At the HSE06 level, tetragonal CaLaSe2 [P4/mmm, no. 123] (remark: without LO-TO splitting) shows a highest zone-center phonon of 190 cm-1. According to BLYP+D3(BJ), monoclinic Si2H2Cl4 [P2_1/c, no. 14] (remark: without LO-TO splitting) has a highest zone-center phonon of 2241 cm-1.